Relaxed structures from a DFT study of the etch step (*O)3SiF + HF(g) → (*O)2SiF2 + *OH (HF breaking the Si-O back bond; biaxially strained by +2%) on α-cristobalite SiO2(101) with 4.9 single silanols per nm²

They can include metastable forms, forms that only their symmetry keeps from distorting, and reference structures, such as a clean host or a free molecule. Many lattices were held, and may come from another functional. Learned potentials proposed many of the starting structures, and made any amorphous part.

A slab (2 F, 16 H, 63 O and 32 Si atoms), relaxed in r2SCAN+rVV10 with the first 40 atoms held:
113
Lattice="13.1138 0 0 -2.0934 12.9457 0 0 0 22.5" pbc="T T F"
H 7.222 2.87 6
H 3.42 6.106 6
H -0.382 9.343 6
H 8.93 12.579 6
H 1.764 0.187 6.474
H 11.076 3.424 6.474
H 7.275 6.66 6.474
H 3.473 9.897 6.474
O 5.978 1.124 7.332
O 2.176 4.361 7.332
O 11.488 7.597 7.332
O 7.686 10.833 7.332
Si 6.721 2.593 7.355
Si 2.919 5.829 7.355
Si -0.883 9.066 7.355
Si 8.429 12.302 7.355
Si 2.299 0.3 7.843
O 9.452 0.528 7.774
Si 11.611 3.537 7.843
O 5.65 3.765 7.774
Si 7.809 6.773 7.843
O 1.848 7.001 7.774
Si 4.007 10.01 7.843
O 11.16 10.237 7.774
O 0 2.872 7.898
O 9.312 6.109 7.898
O 5.51 9.345 7.898
O 1.708 12.581 7.898
Si 5.336 0.017 8.345
O 2.431 1.876 8.29
Si 1.535 3.254 8.345
O 11.743 5.113 8.29
Si 10.847 6.49 8.345
O 7.941 8.349 8.29
Si 7.045 9.726 8.345
O 4.139 11.586 8.29
O 7.962 2.629 8.414
O 4.16 5.865 8.414
O 0.358 9.102 8.414
O 9.67 12.338 8.414
Si 9.287 1.769 8.816
O 10.596 2.724 8.818
Si 5.485 5.007 8.813
O 6.793 5.966 8.815
Si 1.681 8.242 8.817
O 2.992 9.203 8.816
Si 10.993 11.478 8.813
O -0.807 12.434 8.816
O 1.571 3.896 9.82
O 10.861 7.139 9.819
O 7.113 10.314 9.835
O 5.376 0.605 9.853
O 9.106 1.186 10.325
O 5.313 4.438 10.311
O 1.493 7.695 10.324
O 10.794 10.927 10.313
H 5.63 12.167 10.843
O 0.025 2.34 11.25
Si 4.711 0.498 11.324
Si 0.898 3.703 11.271
O 9.258 5.699 11.306
Si 10.206 7.01 11.288
Si 6.435 10.168 11.296
O 5.527 8.83 11.385
O 1.815 12.047 11.425
O 5.472 11.465 11.487
O 3.714 1.751 11.565
O -0.045 4.969 11.594
O 9.321 8.316 11.616
Si 9.579 1.612 11.826
Si 5.753 4.72 11.844
Si 11.254 11.233 11.832
Si 1.928 7.951 11.862
O 9.663 3.212 11.966
O 7.239 4.154 12.118
O 3.42 7.395 12.114
O -0.374 10.65 12.062
O -1.81 12.82 12.125
O 11.032 1.003 12.158
O 5.774 6.3 12.162
O 1.946 9.524 12.229
Si 8.796 4.532 12.332
O 5.881 0.609 12.426
Si 12.612 1.265 12.351
O 2.073 3.646 12.382
O 11.41 6.897 12.361
Si 4.983 7.684 12.399
O 7.604 10.138 12.406
Si 1.177 10.933 12.409
Si 3.46 2.88 12.711
Si -0.349 6.095 12.722
O 4.698 3.919 12.774
O 0.886 7.143 12.802
Si 9.011 9.415 12.774
O 10.211 10.501 12.82
O 8.503 0.987 12.854
Si 7.086 0.59 13.471
O -0.217 1.854 13.842
O 9.012 4.988 13.869
O 5.298 8.11 13.936
O 1.38 11.529 13.908
H 0.684 1.759 14.175
O 3.188 2.207 14.165
H 9.908 5.183 14.168
O -0.659 5.395 14.155
O 8.935 8.753 14.245
H 5.026 8.982 14.236
F 5.085 12.158 14.226
H -0.226 4.56 14.36
H 8.158 8.229 14.459
F 6.707 1.644 14.588
H 3.928 1.802 14.626
H 1.063 11.01 14.65

A slab (2 F, 16 H, 63 O and 32 Si atoms), relaxed in r2SCAN+rVV10 with the first 40 atoms held:
113
Lattice="13.1138 0 0 -2.0934 12.9457 0 0 0 22.5" pbc="T T F"
H 7.222 2.87 6
H 3.42 6.106 6
H -0.382 9.343 6
H 8.93 12.579 6
H 1.764 0.188 6.474
H 11.076 3.424 6.474
H 7.275 6.66 6.474
H 3.473 9.897 6.474
O 5.978 1.124 7.332
O 2.176 4.361 7.332
O 11.488 7.597 7.332
O 7.686 10.833 7.332
Si 6.721 2.593 7.355
Si 2.919 5.829 7.355
Si -0.883 9.066 7.355
Si 8.429 12.302 7.355
Si 2.299 0.3 7.843
O 9.452 0.528 7.774
Si 11.611 3.537 7.843
O 5.65 3.765 7.774
Si 7.809 6.773 7.843
O 1.848 7.001 7.774
Si 4.007 10.01 7.843
O 11.16 10.238 7.774
O 0 2.872 7.898
O 9.312 6.109 7.898
O 5.51 9.345 7.898
O 1.708 12.581 7.898
Si 5.336 0.017 8.345
O 2.431 1.876 8.29
Si 1.535 3.254 8.345
O 11.743 5.113 8.29
Si 10.847 6.49 8.345
O 7.941 8.349 8.29
Si 7.045 9.726 8.345
O 4.139 11.586 8.29
O 7.962 2.629 8.414
O 4.16 5.865 8.414
O 0.358 9.102 8.414
O 9.67 12.338 8.414
Si 9.288 1.77 8.813
O 10.596 2.731 8.817
Si 5.481 5.005 8.816
O 6.798 5.955 8.82
Si 1.684 8.245 8.814
O 2.995 9.202 8.82
Si 10.993 11.479 8.814
O -0.806 12.434 8.82
O 5.39 0.629 9.836
O 1.57 3.887 9.824
O 10.896 7.081 9.843
O 7.044 10.334 9.84
O 9.128 1.218 10.322
O 5.264 4.437 10.314
O 1.496 7.711 10.325
O 10.8 10.923 10.317
Si 4.754 0.401 11.292
O 0.142 2.226 11.263
Si 0.955 3.628 11.29
Si 10.312 6.88 11.332
O 5.912 8.405 11.254
Si 6.49 9.929 11.302
O 1.945 11.9 11.344
O 9.389 5.547 11.362
O 3.649 1.547 11.578
O -0.032 4.843 11.671
O 9.399 8.155 11.689
O 5.3 10.961 11.705
Si 9.633 1.497 11.828
Si 5.76 4.535 11.848
Si 2.021 7.897 11.843
Si -1.798 11.159 11.831
O 7.278 3.978 11.96
O 3.537 7.363 11.965
O -0.297 10.577 11.986
O 11.102 0.891 12.083
O 9.697 3.075 12.17
O -1.743 12.727 12.208
Si 8.795 4.406 12.335
Si 5.095 7.52 12.349
O 2.021 9.447 12.312
O 5.914 0.561 12.405
Si 12.666 1.177 12.356
O 2.171 3.6 12.357
O 5.763 6.052 12.388
O 11.525 6.801 12.396
O 7.71 10.057 12.36
Si 1.246 10.86 12.365
H 4.87 10.756 12.544
Si 3.46 2.695 12.711
O 8.588 0.753 12.811
O 4.785 3.624 12.763
Si -0.219 6.014 12.78
O 1.028 7.044 12.788
Si 9.079 9.311 12.774
O 10.312 10.364 12.821
Si 7.133 0.574 13.43
O -0.269 1.804 13.847
O 8.903 5.012 13.843
O 5.181 8.26 13.794
O 1.408 11.569 13.83
O 3.118 2.005 14.145
H 0.636 1.886 14.176
H 6.051 8.359 14.196
O 8.785 8.673 14.24
H 3.467 1.121 14.306
O -0.304 5.406 14.276
F 5 12.186 14.274
H 12.33 4.581 14.393
F 6.888 1.749 14.458
H 9.33 7.934 14.526
H 8.488 4.509 14.55
H 1.281 11.021 14.609
